Calculations on an In atom (neighbours O at 2.05, 2.05, 2.15, 2.16 and 2.29 Å; nearest metal Zn at 2.98 Å; 5.14 Å from the defect) at an O vacancy (charge +1; the missing O was bonded to 2 In and 1 Ga; nearest metals Ga at 1.8 Å, In at 2.1 Å, In at 2.4 Å, In at 2.8 Å and Ga at 3.4 Å) in amorphous InGaZnO_x (In/Ga/Zn molar ratio 2/1/1) with LAK on r2SCAN geometries (remark: a learned potential made the glass; this form is never the stable one in HSE06) yield a N_s↑ − N_s↓ in the atom's PAW sphere of 0.002 electrons, an on-site p spin magnetisation within the PAW radius of 0.002 electrons and a d spin density integrated over the atom's PAW sphere of 0.000 electrons.
Calculations on the reaction O-H* + Mo(cht)(CO)3 → O-Mo(CO)3(cht·H)* (Mo(cht)(CO)3 = tricarbonyl(cycloheptatriene)molybdenum) at a full inhibitor layer of bis(dimethylamino)dimethylsilane (bound by SiMe2(NMe2)2 + H* → SiC4H12N* + C2H7N; 2.1 per nm²) on a-SiO2 with an OH site density of 4.1 sites/nm² (cell footprint 1.45 nm²) with optB88-vdW//r2SCAN+rVV10 (remark: not checked against measurements; one patch of a glass that a learned potential made; the slab has a lower form) yield an E_TS − E(separated reactants) of 0.66 eV, an energy barrier with respect to the adsorbed state of 1.75 eV, an increase in TS energy caused by the inhibitor, relative to the uninhibited surface, each at its best site of 0.92 eV and a ΔE_r for forming the adsorbed products from the non-interacting reactants of 0.02 eV.
With r2SCAN, we obtain for an In atom (bonded to 5 O at 2.02 to 2.32 Å) in amorphous InGaZnO4 (cooled at 270 K/ps) (defect-free, quenched sample 6) (remark: such values missed their lab check, which had only other elements; a learned potential made the glass) a C_Q (e²qQ/h) of ¹¹⁵In of 216 MHz and an electric field gradient asymmetry parameter of 0.51.
With transition-state theory on r2SCAN+rVV10, we obtain for the reaction Hthd → C11H19O2* + H* (in which further bonds part too; Hthd = 2,2,6,6-tetramethyl-3,5-heptanedione (enol)) on W(110) (clean surface) (1.48 nm² supercell, gas pressure 10 Pa) (remark: this method missed its lab check on sticking probabilities; other bonds change too) a log10 of the net rate per site in s⁻¹ at 150 °C, ignoring competing reactions of 4.3, a log10 of the net rate per site in s⁻¹ at 250 °C, ignoring competing reactions of 4.2, a log10 of the net rate per site in s⁻¹ at 350 °C, ignoring competing reactions of 4.2 and a log10 of the net rate per site in s⁻¹ at 450 °C, ignoring competing reactions of 4.2.
Calculations on the reaction MoCl5 → MoCl4* + Cl* at a full inhibitor layer of thiophene (bound by thiophene → C4H3S* + ½ H2; 3.9 per nm²) on clean TiN(100) (1.78 nm² supercell, gas pressure 10 Pa) with transition-state theory on optB88-vdW//r2SCAN+rVV10 (remark: not checked against measurements; no saddle was found; the products lie above the transition state; with estimated vibrations) yield a log10 of the gross forward rate per site in s⁻¹ at 400 °C, not corrected for the reverse reaction of 4.1.
With (RPA+rSE)@PBEsol//r2SCAN+rVV10, we obtain for the reaction HBr(g) → HBr(surface, split or whole) on pristine InP(110) after adsorption of 0.7 HBr/nm² (simulation cell with a 1.47 nm² cross-section parallel to the surface) (remark: r2SCAN+rVV10 missed its lab check on metals) a mean reaction energy between zero coverage and this coverage of -1.67 eV.
With rev-vdW-DF2 with HSE06 band edges, we obtain for aluminum-site bismuth in ordered In0.125Al0.875N (Cm) (chemically ordered alloy, 2a site, 4 N neighbors, mean bond length 1.91 Å, elemental reservoirs) (remark: not checked against measurements) an E_form (E_F at midgap) of 6.58 eV and a preferred defect charge q with the electron chemical potential at mid-gap of 0.00 e.
Calculations on an Y-for-Si substitution (Y_Si) in 4H-SiC (polytype 4H, cubic (k) Si lattice site, charge state q = -1) with HSE06 (remark: from a small supercell, whose images affect the defect strongly) yield an Y self-force constant along the softest principal axis of 19.8 eV/Å², an on-site force constant of Y along the intermediate principal axis of 23.0 eV/Å² and a largest eigenvalue of the on-site force-constant matrix of Y of 23.0 eV/Å².
Calculations on the reaction AcOH → OAc* + H* (by O-H scission; AcOH = acetic acid) on Pt(111) (clean surface) (1.07 nm² supercell, gas pressure 10 Pa) with transition-state theory on optB88-vdW//r2SCAN+rVV10 (remark: r2SCAN+rVV10 missed its lab check on sticking probabilities; its electronic state is in doubt) yield an Arrhenius activation energy for reaction from the adsorbed state (250 °C) of 0.47 eV, a log10(k/s⁻¹) from the adsorbed state at 250 °C of 7.9, a log10 of the back-reaction rate constant in s⁻¹ at 250 °C of 8.2 and a log10 of the reactive sticking coefficient at 250 °C of -2.6.
Calculations on the reaction [C4H7O]* + HfCl4 → Cl* + [C4H7O]HfCl3* at a full inhibitor layer of butanal (bound by butanal → C4H7O* + ½ H2; 6.1 per nm²), less one molecule per cell, on bare Co(0001) (1.47 nm² cell) with optB88-vdW//r2SCAN+rVV10 (remark: not checked against measurements; the reference layer relaxed to a lower form) yield a ΔE_r for forming the adsorbed products from the non-interacting reactants of -0.98 eV.
Calculations on Rh adatom on freestanding O-doped divacancy graphene with 4 O atoms substituted at the vacancy edge (at the site where it adsorbs) with r2SCAN+rVV10 (remark: the spin state depends on the k-mesh) yield a Hirshfeld magnetic moment of Rh of 0.00 Bohr magnetons and a total spin moment M_tot of 0 Bohr magnetons.
Calculations on the reaction MoCp2H2 → MoH2(C5H5)* + C5H5* (MoCp2H2 = bis(cyclopentadienyl)dihydridomolybdenum) on pristine C54-TiSi2(001) (cell footprint 1.57 nm²) with r2SCAN+rVV10 (remark: not checked against measurements; other bonds change too; the slab has a lower form) yield a ΔE_r for forming the adsorbed products from the non-interacting reactants of -3.71 eV.
With HSE06, we obtain for a Zn–B defect pair (Zn_Si–B_Si) in c-Si (charge 0, spin 1/2, about Cs symmetry, nucleus: Zn with 3 Si at 2.34 to 2.42 Å, part of the defect, 2.42 Å from the atom with the most spin) (remark: the ground state is unsure; probably depends on the cell's size) a C_Q(⁶⁷Zn) of 50.7 MHz, an asymmetry parameter η of 0.81, a Voronoi spin population of the atom of 0.119 electrons, a N_s↑ − N_s↓ in the atom's PAW sphere of -0.004 electrons, a spin-up minus spin-down p occupation in the atom's PAW sphere of 0.059 electrons and a d-projected spin magnetization within the atom's PAW sphere of 0.008 electrons.
Calculations on Al(CH3) on Rh(211) with r2SCAN+rVV10//rev-vdW-DF2 (remark: the same calculation in rev-vdW-DF2 missed its lab check; the slab's lower magnetic state isn't used) yield a formation energy, ΔE_form, using solid Al, CH4 gas and H2 gas as references of -2.14 eV.
Calculations on one aluminum atom incorporated on the silicon sublattice of NiSi at 1.6 Å below the Ni/Si-terminated (010) face (indices refer to a cell with b < a < c) with BEEF-vdW on rescaled rev-vdW-DF2 geometries (remark: the same calculation in rev-vdW-DF2 missed its lab check on pure metals) yield an E_sub (Al replacing Si, solid Al and Si as references) of -0.02 eV and a segregation energy E_seg with respect to the same type of site at a depth of 5.0 Å (negative if this site is favoured) of 0.03 eV.
With PBEsol + dilute-defect thermodynamics, we obtain for tetragonal CuAl2 (No. 140) (0.2 at% Cu above stoichiometry) (remark: the same calculation in r2SCAN missed its lab check on diffusion in compounds) an apparent activation energy for diffusion parallel to c by the Al vacancy mechanism at 300 °C, formation and migration energies combined of 1.67 eV, an apparent activation energy for diffusion parallel to c by the Cu vacancy mechanism at 300 °C, formation and migration energies combined of 2.11 eV, an E_a = E_f + E_m for diffusion along [001] mediated by Al antisite-vacancy pairs at 300 °C, effective value of 3.49 eV, an effective E_a of diffusion by the divacancy mechanism at 300 °C, c direction, sum of formation and migration energies of 2.86 eV, an effective activation energy of Al interstitial diffusion along the c axis at 300 °C (formation + migration) of 2.85 eV and an effective activation energy of Cu interstitial diffusion along the c axis at 300 °C (formation + migration) of 1.40 eV.
Calculations on the gas-phase reaction RhCl(CO)2 + H2 → RhH(CO)2 + HCl with transition-state theory on PBE0-D3(BJ) (remark: not checked against measurements; the saddle lies below the separated products; a lower saddle may have been missed; oxidative addition wasn't searched) yield a decadic logarithm of the rate per molecule (s⁻¹) at T = 200 °C with 100 Pa of the co-reactant of 0.0, a decadic logarithm of the rate per molecule (s⁻¹) at T = 300 °C with 100 Pa of the co-reactant of 1.4 and a decadic logarithm of the rate per molecule (s⁻¹) at T = 400 °C with 100 Pa of the co-reactant of 2.1.
With PBE0-D3(BJ), we obtain for gaseous SeFCl a r(Se-F) between the central atom and the ligand of 1.743 Å, a r(Se-Cl) between the central atom and the ligand of 2.130 Å, an intrinsic atomic orbital charge on the central Se of 0.65 e and a q(Se) of the central atom from Bader analysis of 0.93 e.
With PBE0-D3(BJ)/SMD//B3LYP-D4, we obtain for the aqueous cleavage of the Si-O bond of Si(OH)3-OSiH3 (a cluster model of SiO2) by H2F3⁻ (3 further explicit waters, etchant at 1 mol/L, associative path) (remark: this method missed its lab check; in ωB97M-V/SMD it lies below a neighboring minimum, so is no barrier from that side) a relative Gibbs energy of TS4 (Si-O bond breaking, 25 °C, separated reactants set to zero) of 43.0 kJ/mol.
With r2SCAN with HSE06 band edges, we obtain for Ge on Zr's site in ZrO2 (Pca21) a ZPL (h⁺ capture at q = -2) of 3.55 eV, a reorganisation energy λ for hole capture by a centre of charge -2 of 1.21 eV, an avg. phonon energy (h⁺ capture at q = -2) of 59 meV, a lower bound to the Huang-Rhys S factor for hole capture at a centre in charge state -2 of 20.5, a classical barrier for nonradiative hole capture in charge state -2 of 1.13 eV and a photoluminescence linewidth at 300 K for recombination of a valence-band hole with the defect in charge state -2 of 0.70 eV.
With transition-state theory on ωB97M-V//PBE0-D3(BJ), we obtain for the gas-phase reaction Al(NHtBu)3 → Al(NH2)(NHtBu)2 + Me2C=CH2 (remark: not checked against measurements) a log10 k_uni (s⁻¹) in the high-pressure limit at 200 °C of -16.9, a log10 k_uni (s⁻¹) in the high-pressure limit at 300 °C of -11.5 and a log10 k_uni (s⁻¹) in the high-pressure limit at 400 °C of -7.8.
With r2SCAN, we obtain for an O atom (neighbours Ga at 1.93 Å (which has 5 O), In at 2.16 Å (4 O), In at 2.17 Å (3 O), In at 2.36 Å (6 O); 2.34 Å from the defect) at an O vacancy holding one H (charge -1; as H on metal; the missing O was bonded to 3 In; nearest metals In at 2.1 Å, In at 2.2 Å, In at 2.3 Å, In at 2.6 Å and In at 3.6 Å) in amorphous InGaZnO_x (In/Ga/Zn molar ratio 10/1/1) (remark: not checked against measurements; a learned potential made the glass; it may ionize in a larger cell; metals trap two of the electrons, and in HSE06 such forms are almost never as stable as charge +1; without the cell's charged background, about 0.2 eV higher per unit of positive charge; with the core hole its sign may differ) an initial-state chemical shift of the O 1s binding energy from its mean in the defect-free film of 0.49 eV and an initial-state O 1s core-level binding energy shift relative to the same atom in the defect-free structure of 0.65 eV.
With rev-vdW-DF2, we obtain for SiH2N(C(CH3)(NCH(CH3)2))(CH(CH3)2) on Si-terminated CoSi2(111) a maximum Si-H bond length within the adsorbate of 1.51 Å.
With HSE06, we obtain for a Cu-for-Si substitution (Cu_Si) in sinoite (Si2N2O) (charge +1, spin 2, about C1 symmetry, nucleus: Cu with 1 O at 1.78 Å and 3 N at 1.85 to 1.97 Å, part of the defect and with the most spin) (remark: transition-metal guests' couplings missed their lab check; much of the isotropic part may be the PAW potential's error; the orbital term is left out, and may be large) a principal value of A(⁶³Cu) closest to zero of -48.1 MHz, a ⁶³Cu hyperfine A-tensor eigenvalue with the second-largest absolute value of -124 MHz, a largest-magnitude principal value of the ⁶³Cu hyperfine tensor of -218 MHz and a core-polarization contribution to the isotropic hyperfine coupling constant of ⁶³Cu of -64.4 MHz.